Simulation summary

Formula  Symmetry  System  Functional  Result
ilmenite NaNbO3(10-11) surface  -  4.4 Å slab  DFT-PBE  ionization potential 6.16 eV
RhCo  R-3m  (10-11) surface, 6.7 Å film  DFT-PBEsol  mean nearest-neighbour distance 2.456 Å; extent of the slab's atomic coordinates along the surface normal 5.963 Å; min. internuclear distance 2.395 Å